Computed values

When the (100) surface plane of O7P2Zr [Pa-3] (outermost layer O, subsurface P, from the bulk band edges) is calculated with DFT (r2SCAN), the valence band maximum below the vacuum level is 9.87 eV.